Computed values

indium zinc oxide (amorphous, 1 In per 5 Zn), O atom (of a hydroxyl; neighbours Zn at 2.03 Å (which has 4 O), In at 2.24 Å (6 O), In at 2.26 Å (5 O); H at 1.011 Å; 1.01 Å from the defect) at interstitial H (charge +1; as a hydroxyl; nearest metals Zn at 2.3 Å, Zn at 2.4 Å, In at 2.5 Å, In at 2.7 Å and Zn at 2.9 Å) by LAK on r2SCAN geometries (remark: such values missed their lab check; a learned potential made the glass) -> nuclear quadrupole coupling constant C_Q of ¹⁷O -3.99 MHz, EFG tensor asymmetry 0.18
ferroelectric orthorhombic HfO2, Ta_Hf-Zr_Hf pair, charge -1, spin 1, about C1 symmetry, nucleus: Zr with 7 O at 2.06 to 2.32 Å, part of the defect, 3.34 Å from the atom with the most spin by DD-PBE0 on HSE06 geometries (remark: hardly checked against measurements for such a metal; the electron may be partly the host's own; the isotropic part lacks core polarization) -> Zr-91 spin-dipolar hyperfine constant A_dip (A∥ = A_iso + 2A_dip) -0.69 MHz
Si2N2O in non-crystalline form, reaction Si-O + CH3OH → Si-OCH3 + H-O of one molecule with one Si-O bond, arithmetic mean across 3 typical bonds by r2SCAN+rVV10 (remark: barely checked against measurements; a learned potential made the glass; probably about 0.2 eV too low, to judge by coupled cluster on molecules; at some sites the attacked bond doesn't fully break; at some sites a higher saddle may lie on the way) -> TS energy (relative to the isolated molecule and bare glass) 3.39 eV
reaction H2* → 2 H* on Al-terminated θ-CuAl2(001) precovered with 4.8 N(CH3)2 per nm², periodic surface cell of 1.46 square nanometres by RPBE//rev-vdW-DF2 (remark: the surface itself rearranges; the search may have missed a lower arrangement of the layer) -> transition-state energy relative to the adsorbed reactant 1.21 eV, reverse activation energy relative to the separately adsorbed products 0.88 eV, E_TS − E(gas-phase reactant) 1.22 eV, transition-state energy relative to that on the clean surface, both referenced to the gas phase 0.48 eV
diamond (C), Be_C-V_C pair, charge -2, spin 1, about C3v symmetry, nucleus: C with 3 C at 1.51 to 1.52 Å, with the most spin, mean of 3 alike by r2SCAN on HSE06 geometries (remark: in a test radical the isotropic part was over 25% off the all-electron value) -> ¹³C Fermi contact term a 140 MHz, anisotropic ¹³C HFC A_aniso (A∥ = A_iso + 2A_aniso) 26.7 MHz
polar o-ZrO2 co-doped on the cation sublattice with Sr (3.12%) and Nb (6.25%), zero external stress, single Zr29Nb2SrO64 SQS cell, lowest-lying free (unconstrained) switching path found, 32-f.u. cell by HSE06 on r2SCAN+rVV10 geometries (remark: not checked against measurements) -> activation barrier for ferroelectric switching 25.9 meV per formula unit
the aqueous cleavage of the Si-O bond of Si(CH2NH2)(OH)2-OSiH3 (a cluster model of a low-k film or a silane's monolayer) by HF with H3O⁺, 3 further explicit waters, etchant at 1 mol/L, its parts already together, associative path by LC-ωPBE-D3(BJ)/SMD//B3LYP-D4 (remark: this method missed its lab check) -> free energy of the pre-reaction complex with respect to the isolated reactants at 25 °C -49.4 kJ mol⁻¹, activation free energy from the separated reactants to the first transition state (Si–F bond formation) at 25 °C -23.8 kJ mol⁻¹, Gibbs energy change from the separated reactants to the first intermediate (adduct) at 25 °C -38.9 kJ mol⁻¹, Gibbs free energy of the second intermediate (adduct) relative to the separated reactants at 25 °C -35.4 kJ mol⁻¹, Gibbs free energy change from the isolated reactants to transition state 3 (silicon–oxygen bond scission) at 25 °C -32.5 kJ mol⁻¹, Gibbs free energy change from the separated reactants to the product complex at 25 °C -55.2 kJ mol⁻¹
a-SiO2 between two W(110) contacts (1.8 extra O/nm²), O atom (bonded to 1 Si at 1.58 Å and 1 Al at 1.74 Å with an angle of 142°; bonded to the added Al; 3.6 Å into the amorphous SiO2 from the electrode's outer plane) at Al on Si's site (3.0 Å into the amorphous SiO2 from the electrode's outer plane) in a stack by PBEsol ΔSCF on r2SCAN geometries (remark: atoms' shifts narrowly missed their lab check; one small model of the interface; the stack has a lower, rebuilt form; includes a wider rearrangement of the stack; the shift's zero is unsure by a few tenths of an eV) -> O 1s binding energy minus its average over sites 3 to 5.5 Å from the metal in amorphous SiO2 without the defect -1.04 eV, O 1s initial-state BE shift relative to the average for atoms between 3 and 5.5 Å from the metal in pristine amorphous SiO2 -0.86 eV, final-state relaxation contribution to the O 1s BE shift relative to the average for atoms 3 to 5.5 Å from the metal in pristine amorphous SiO2 -0.18 eV
interstitial H near the Si(001)/Si4O5N2 interface, amorphous Si4O5N2 layer, 0.0 Å away from interface 1, bonded to 1 silicon atom(s) when the charge is +1 and 1 when it is -1 by TASK (remark: one site in one model; includes a wider rearrangement of the stack; its rebonding leaves an atom further out short of a bond; not converged with the cell's size; the same calculation in HSE06 missed its lab check) -> effective correlation energy U for defect charge q = 0 0.29 eV
gas-phase dissociative ionization e⁻ + Se(tBu)2 → Se(tBu)⁺ + tBu + 2 e⁻ by B2GP-PLYP-D3(BJ)//ωB97X-D3(BJ) (remark: not checked against measurements) -> thermodynamic threshold (T = 0 K) 10.70 eV
beta-Si3N4 (P63/m), Hg on Si's site, charge -3, spin 1/2, about Cs symmetry, nucleus: N with 3 Si at 1.74 to 1.76 Å, 3.15 Å from the atom with the most spin by r2SCAN on HSE06 geometries (remark: this charge is never the stable one; in a test radical the isotropic part was over 25% off the all-electron value) -> ¹⁴N Fermi contact hyperfine constant 6.90 MHz, ¹⁴N anisotropic hyperfine constant b (A∥ = a + 2b) 2.15 MHz
single-layer H-MoTe2 atop polar single-layer CuGaP2Se6, √3×√3 on 1×1 cells, rotated by 30°, the polar layer strained to fit, the polar layer's dipole away from H-MoTe2, which lies on its side without the Cu by HSE06 on r2SCAN+rVV10 geometries (remark: not checked against measurements; the polarity is only the starting one, as the polar layer doesn't keep both) -> calculated band gap 1.28 eV
α-cristobalite SiO2(101) surface with 4.9 single silanol groups per nm², surface O atom (bonded to H and Si, and to V of the adsorbate; donating an H bond to O; 0.1 Å below the adsorbate-free surface's top heavy atom) beside the adsorbed product of the step O-H* + VCl4 → O-VCl3* + HCl, 0.61 nm⁻² coverage by r2SCAN on r2SCAN+rVV10 geometries (remark: the product may have lower forms) -> ground-state Bader charge of O -1.46 e, QTAIM charge of O in the presence of the core hole, including the hole's charge -0.95 e
Si_2Ge≡Ge• dangling bond with added Cl, near the SiO2/relaxed Si0.25Ge0.75(001) interface, 0.9 Å deep in Si0.25Ge0.75, measured from interface 1 by HISS (remark: one site in one model; shallow levels aren't counted; a lower structure may be missing) -> stable charge state for E_F from E_V to E_C in Si0.25Ge0.75 0.00 e
amorphous In-Zn oxide (In:Zn = 2:1), In atom (bonded to 6 O; 2.73 Å from the defect) at interstitial H (charge -1; as a hydroxyl; nearest metals In at 2.4 Å, In at 2.7 Å, In at 2.7 Å, In at 3.3 Å and In at 3.4 Å) by HSE06 on r2SCAN geometries (remark: such values missed their lab check, which had only other elements; a learned potential made the glass; it may ionize in a larger cell; metals trap two of the electrons, and in HSE06 such forms are almost never as stable as charge +1; the sign means little, as η is near 1) -> C_Q(¹¹⁵In) -184 MHz
Ta/Mo(110) (single adatom, 1.5% biaxial compression) by r2SCAN+rVV10 -> nearest-neighbor Mo distance at the saddle point of the minimum-barrier hop 2.42 Å, saddle-point height over the outermost atom of the clean surface, lowest-energy hopping path 1.93 Å, Bader charge at the saddle point of the lowest-barrier hop 0.28 e, unsigned Hirshfeld spin moment of the adatom in the transition state for the easiest hop 0.00 μB
monoclinic ZrO2 (P21/c), Au on Zr's site, net spin 1 μB at charge -2 and 0 μB at charge -3, in a metastable form at charge -3 by HSE06 (remark: the host also self-traps holes; such barriers missed their lab check, and real ones can be far lower) -> ΔE_b for h⁺ capture (Marcus), initial charge state -3 0.91 eV
hydroxylated α-Al2O3(0001) slab bearing 15.3 bridging OH per square nanometer of surface, band of the symmetric Al-O stretch of OH bonded to two Al and Hf (mixed with the symmetric Hf-O stretch of OH bonded to Hf; one mode per cell) at the reacting site before the step O-H* + O-Hf(OH)3* → (O)2Hf(OH)2* + H2O (earlier: HfCl4 binds at O-H and loses Cl as HCl, then H2O replaces the grafted group's Cl with OH, releasing HCl (three times)), slab model with a cell area of 1.4 nm² by PBEsol -> average length of the stretching bonds 1.890 Å
2×1-reconstructed (100) face of silicon with one hydrogen atom chemisorbed on every dimer atom, band of the symmetric C-H stretch of CH3 bonded to O (one mode per cell) at the reacting site after the step Si-H* + Hf(MeCp)2Me(OMe) → Si-Hf(MeCp)2(OMe)* + CH4, slab model with a cell area of 1.2 nm² by rev-vdW-DF2 (remark: not checked against measurements; the product may have lower forms) -> out-of-plane IR intensity per cell 9.7 km/mol
C-type Sc2O3, V_Sc-H_i pair, charge -2, C1 symmetry, local vibrational mode: the 2nd highest of 3, a bend or wag of H across its bond to O by r2SCAN -> Δω_harm (¹⁶O → ¹⁸O at an O site 0.98 Å from the defect H) -1.7 cm-1
Ru(acac)3 adsorbed on Ru(10-15) precovered with 8.9 H per nm², 1.69 nm² cell, acac: acetylacetonate by r2SCAN+rVV10//rev-vdW-DF2 (remark: the same calculation in rev-vdW-DF2 missed its lab check on clean surfaces) -> binding energy to the surface (negative if bound) -4.39 eV, change in adsorbate binding energy from the clean surface (positive = weakened, negative = strengthened) 2.03 eV
bare Al(111), band of the rock of CH3 bonded to Si (mixed with the antisymmetric Si-C stretch of CH3 bonded to Si; the 2nd highest in wavenumber of 3 such; 2 modes per cell) at the reacting site after the step SiMe3(NMe2) → SiMe3* + NMe2*, 1.1 nm² cell by r2SCAN+rVV10 (remark: such values missed their lab check in r2SCAN+rVV10; the product may have lower forms) -> ω_harm (intensity-weighted mean) 721 cm-1
HfSiO4 (I4_1/amd), V_Si defect, defect charge +2, total spin 2, approximate point group Cs by r2SCAN on HSE06 geometries (remark: a lower, rearranged state exists; the state is in doubt) -> integrated spin density summed over all Hf sites -0.06 electrons, integrated spin density summed over all O sites 4.08 electrons, integrated spin density summed over all Si sites -0.01 electrons
Si2CN4 (Aea2), Pd_i defect, using elemental reference phases for the atomic chemical potentials by r2SCAN with HSE06 band edges (remark: a lower state may be missing; not checked against measurements) -> E_form (E_F at midgap) 2.49 eV, favored charge state for the Fermi level at the gap center 0.00 e
w-AlN, Hf_Al-Y_Al pair, charge -1, spin 1, about Cs symmetry, nucleus: Al with 4 N at 1.82 to 1.90 Å, 5.47 Å from the atom with the most spin, mean of 2 alike by PBEsol on HSE06 geometries (remark: the sign means little, as η is near 1) -> quadrupole coupling constant C_Q(²⁷Al) -4.14 MHz
amorphous InGaZnO4, In atom (bonded to 6 O; 2.69 Å from the defect) at interstitial H (charge +1; as a hydroxyl; nearest metals Ga at 2.6 Å, In at 2.7 Å, In at 2.7 Å, Ga at 3.0 Å and Zn at 3.4 Å) by LAK on r2SCAN geometries (remark: such values missed their lab check, which had only other elements; a learned potential made the glass; includes a lasting rearrangement of the glass) -> C_Q(¹¹⁵In) -247 MHz
otherwise H-terminated Ge(001)-(2×1), reaction B(C2H5)2* → BH(C2H5)* + C2H4(g) (β-hydride elimination; the group's β H atom goes to the B atom that bore the alkyl) at the two atoms of one dimer (Ge-B(C2H5)2 and Ge-H), 2.56 nm² simulation cell by r2SCAN+rVV10 -> new H-B bond length in the product 1.20 Å
TiSi2 (P6_222), brittle cleavage parallel to the (01-12) crystallographic plane, C40 structure, cleaved between planes 0.44 Å apart, 1 Si per surface cell in the outer layer of one face and 2 Si per cell on the other by r2SCAN (remark: r2SCAN probably overstates the clean faces' magnetism) -> traction at a rigid opening displacement of 0.15 Å 16.0 GPa, traction at a rigid opening displacement of 0.3 Å 25.5 GPa, traction at a rigid opening displacement of 0.45 Å 30.0 GPa, traction at a rigid opening displacement of 0.6 Å 31.1 GPa, traction at a rigid opening displacement of 0.8 Å 29.3 GPa, traction at a rigid opening displacement of 1.05 Å 24.5 GPa
structural model 2 of GeO2 on (001)-oriented Ge, O atom (bonded to 2 Ge at 1.72 to 1.81 Å with an angle of 117°; 2.5 Å from the defect's centre; 3.2 Å into the amorphous GeO2 from the interface) at an O dangling bond (backed by one Ge) (charge -1; 4.4 Å into the amorphous GeO2 from the interface) in a stack by PBEsol ΔSCF on HSE06 geometries (remark: atoms' shifts narrowly missed their lab check; one small model of the interface) -> O 1s chemical shift relative to the same atom in the absence of the defect -1.60 eV, O 1s ΔBE, initial-state part (with defect minus without, same atom) -1.50 eV, final-state term of ΔE_B(O 1s) relative to the same atom in the defect-free model -0.10 eV
zinc-blende GaAs (F-43m), Zn_Ga-H_i pair, charge 0, C3v symmetry, local vibrational mode: the highest of 2, mainly a stretch of As-H by r2SCAN (remark: rough, as the stretch pulls hard on its neighbours) -> harmonic vibrational frequency 2204 cm-1, ω_harm (64-site cell, 1 k-point) 2209 cm-1, harmonic frequency with the defect's H replaced by D 1567 cm-1
short-circuited Pd(001)/PbZr0.5Ti0.5O3(001)/Pd(001) capacitor with a tetragonal P4mm film, 16 cation planes thick, ending in (Zr,Ti)O2 below and PbO above, ordered alloy, fcc Pd strained to fit the film, single domain, polarized away from the top interface, at the interface that the polarization points away from by r2SCAN+rVV10 (remark: not checked against measurements; an interface reacted) -> N_contacts/A for O(film)–Pd(electrode) 12.6 per nm², minimum O(film)–Pd(electrode) interatomic distance d_min 2.24 Å, average O–Pd contact length (O in the film, Pd in the electrode) 2.24 Å, N_contacts/A for Pb(film)–Pd(electrode) 25.2 per nm², minimum Pb(film)–Pd(electrode) interatomic distance d_min 3.07 Å, average Pb–Pd contact length (Pb in the film, Pd in the electrode) 3.07 Å
amorphous Ta2O5 with one added Ge atom, E_F at midgap by PBEsol on r2SCAN geometries (remark: not checked against measurements; a learned potential made the glass) -> energetically favoured charge state 4 e